LAK on r2SCAN geometries run on InGaZnO4 (amorphous, low density, 5.53 g/cm³), In atom (bonded to 6 O; 3.56 Å from the defect) at an O vacancy holding one H (charge +1; as H on metal; the missing O was bonded to 1 In, 1 Ga and 1 Zn; nearest metals Zn at 1.9 Å, In at 2.1 Å, Ga at 2.7 Å, Zn at 3.4 Å and Zn at 3.4 Å) (remark: such values missed their lab check, which had only other elements; a learned potential made the glass; includes a lasting rearrangement of the glass; the sign means little, as η is near 1) finished: quadrupole coupling C_Q of ¹¹⁵In = -191 MHz
r2SCAN run on indium gallium oxide (amorphous, 1 In per 1 Ga), In atom (bonded to 6 O; 3.81 Å from the defect) at an O vacancy (charge +2; the missing O was bonded to 2 In and 1 Ga; nearest metals In at 2.1 Å, In at 2.4 Å, Ga at 2.6 Å, Ga at 3.6 Å and In at 3.7 Å) (remark: such values missed their lab check, which had only other elements; a learned potential made the glass; includes a lasting rearrangement of the glass) finished: quadrupole coupling C_Q of ¹¹⁵In = -277 MHz, field-gradient asymmetry η = 0.29